Computed values

Ta2MnFeIr2Al2 (P-4m2) by PBEsol -> Hill shear modulus 109.4 GPa, modulus of elasticity (Hill average) 286.0 GPa, c11 403.2 GPa, c12 150.5 GPa, c13 188.9 GPa, c33 364.9 GPa